BaSrCa$_2$Se$_8$ (P422, tetragonal) was studied in PBEsol+D3, where its computed band gap equals 0.59 eV.